Ca₅Bi₃O₁₂ in P6̄2m, #189, neutral oxygen vacancy (VO) (3-fold site), 40 atoms per supercell, pure elements as reference
functional: GGA-PBEsol
formation energy: 1.97 eV

calcite-type TiBO₃
functional: GGA-PBEsol
density of states within about 0.4 eV of the Fermi level: 0.514 states/eV per atom
spin polarisation near the Fermi level: 97.76 %
largest spin moment on one atom: 0.784 μB

TiVAs in P4/nmm, (100) surface, 7.1 Å film
functional: MS0
remark: doubtful: it includes the strain energy of another functional's geometry
surface energy: 2.13 J/m²

AgAlS₂ in P3m1, #156, titanium replacing silver (TiAg), sublattice concentration 1/9
functional: MS1
net spin moment of the cell: 3.001 μB
largest spin moment on one atom: 1.801 μB

Ti₄GeN₂ in Cmcm, #63, lead replacing titanium (PbTi) (14-fold site), sublattice concentration 1/24
functional: HSE06
substitution energy: 5.51 eV

AgCuAl₂S₄ in I4̄2m, #121, (100) slab, d_slab = 8.0 Å
functional: GGA-PBEsol
ionization potential: 5.92 eV

CaTi₂O₄ in Cmcm, #63, zinc replacing titanium (ZnTi), sublattice concentration 1/12
functional: r²SCAN
density of states within about 0.4 eV of the Fermi level: 0.372 states/eV per atom

ordered GeS₀.₂₅Te₀.₇₅ in Cm, #8, antimony replacing tellurium (SbTe) (site 1 of 4), sublattice concentration 1/12
functional: r²SCAN
lattice constant a: 23.96 Å
lattice constant b: 8.061 Å
lattice constant c: 4.432 Å
mean distance from the doped site to its 6 nearest neighbours: 2.982 Å
change in volume per atom: -0.456 %

Ag₃AuIn₄O₈ in R3̄m, #166
functional: GGA-PBEsol
bulk modulus: 126 GPa

BeCd₃S₄ in I4̄2m, #121, (100) slab, d_slab = 5.6 Å
functional: HSEsol
electron affinity: 5.01 eV

NaLuRuH₆ in F4̄3m, #216, neutral sodium vacancy (VNa), 36-atom simulation cell
functional: r²SCANh
computed widest gap near the Fermi level: 2.976 eV
computed gap between filled and empty levels: 0.000 eV
net spin moment of the cell: 1 μB
largest spin moment on one atom: 0.214 μB

Hf2BC3 in Imm2
functional: RPA@r²SCAN
remark: doubtful: the cell and its end members may not have kept one structure
energy of mixing from HfB2 and HfC2 in the P6/mmm structure: 68.25 meV/atom

TbRh2Ge2 in I4/mmm, (100) surface, 6.1 Å film
functional: HSE06
remark: doubtful: it includes the strain energy of another functional's geometry
surface energy: 1.01 J/m²

CsRbPdSe₂ in Imm2, #44, (010) slab, d_slab = 7.6 Å
functional: HSE06
computed smallest direct gap: 2.239 eV

HfRhAl in Pnma, #62, (001) slab, d_slab = 11.2 Å
functional: HSE06
computed band gap: 0.00 eV

HfVW₂O₁₀ in Cm, #8
functional: GGA-PBEsol
remark: doubtful: the cell and its end members may not have kept one structure
energy of mixing from VWO5 and HfWO5 in the Cm structure: -0.892 meV/atom

MgLu₂TiO₆ in R3̄, #148, (112̄0) slab, d_slab = 5.4 Å
functional: HISS
remark: doubtful: it includes the strain energy of another functional's geometry
surface energy: 1.20 J/m²

Sc4Ni3PtSe14 in R-3m
functional: r²SCAN
volume: 21.0 Å³ per atom

Sc2Ni2Zn in Immm
functional: HSE06
density of states within about 0.2 eV of the Fermi level: 0.470 states/eV per atom

ScZrRuFe in F-43m, (110) surface, 4.5 Å film
functional: GGA-PBEsol
mean distance to the nearest neighbour: 2.554 Å
distance between the film's outermost nuclei: 2.692 Å
shortest distance between two atoms: 2.528 Å

Sc₃TiN₄ in Pm3̄m, #221, cadmium replacing scandium (CdSc), Cd doping level: 16.7%
functional: r²SCAN+rVV10
density of states within about 0.4 eV of the Fermi level: 0.169 states/eV per atom

LaPdCuSn2 in P4/nmm
functional: HISS
computed band gap: 0.00 eV

K₂HgSeTe in P2₁/m, #11
functional: GGA-PBEsol
volume: 36.8 Å³ per atom

Sn₂ZnO₃ in Pmn2₁, #31
functional: mBJ
onset of strong absorption (10 per μm): 2.372 eV
reflectance at 589 nm: 20.88 %
refractive index at 589 nm: 2.682
extinction coefficient at 589 nm: 0.043
refractive index at 193 nm: 1.636
extinction coefficient at 193 nm: 0.771

ScCu₅Sn₂ in P4/mmm, #123
functional: r²SCAN+SOC
density of states within about 0.4 eV of the Fermi level: 0.314 states/eV per atom

TiFe₂Rh in F4̄3m, #216, (110) slab, d_slab = 6.2 Å
functional: vdW-DF
remark: doubtful: it includes the strain energy of another functional's geometry
surface energy: 2.06 J/m²

Mo₃S₅Se in P3m1, #156
functional: DD-r²SCANH
computed widest gap near the Fermi level: 0.997 eV
computed gap between filled and empty levels: 0.997 eV

RbAgI₂ in I4̄m2, #119, (100) slab, d_slab = 9.0 Å
functional: HSE06
computed smallest direct gap: 3.455 eV

Sc2HfO5 in Cmcm
functional: GGA-PBEsol
remark: doubtful
mean electron effective mass: 2.81 electron masses

MgMnSi in P4/nmm, #129, (100) slab, d_slab = 3.8 Å
functional: BEEF-vdW
density of states within about 0.2 eV of the Fermi level: 0.747 states/eV per atom
spin polarisation near the Fermi level: -39.08 %
largest spin moment on one atom: 2.825 μB

perovskite YGaO₃ in Pnma, #62, (001) slab, d_slab = 7.9 Å
functional: HSE03+SOC
ionization potential: 6.93 eV

GaAlS₃ in R32, #155, neutral aluminum antisite on the gallium site (AlGa), 40 atoms per supercell, pure elements as reference
functional: SevenNet-l3i5 (machine-learned potential)
formation energy: -1.39 eV